First-principles data

| Compound | Symmetry | Functional | Result |
|---|---|---|---|
| ZrMn10Si2 | P21 | DFT-r2SCAN | mean Bader basin volume V_Bader of Zr 15.1 Å³; mean Bader basin volume V_Bader of Mn 13.4 Å³; mean Bader basin volume V_Bader of Si 16.1 Å³ |
| Ba2RhPdGa6 | R-3m, No. 166 | DFT-r2SCAN | interband contribution to ε2 at 0.5 eV 52; interband contribution to ε2 at 0.75 eV 45; interband contribution to ε2 at 1 eV 33; interband contribution to ε2 at 1.25 eV 34; interband contribution to ε2 at 1.5 eV 28; interband contribution to ε2 at 2 eV 21 |
| Na6MnF12 | P-1, No. 2 | r2SCAN+U | heat of formation -2.58 eV atom⁻¹ |
| MgPd3Ag2 | Cmmm, No. 65 | DFT-r2SCAN | intraband plasma frequency 5.62 eV; root-mean-square Fermi velocity 10.0 ×10⁵ m/s; interconnect figure of merit ρλ 16.3 ×10⁻¹⁶ Ω m²; min. plasma freq. 5.46 eV; largest intraband plasma frequency 5.82 eV; ρλ along the most favorable axis 15.3 ×10⁻¹⁶ Ω m² |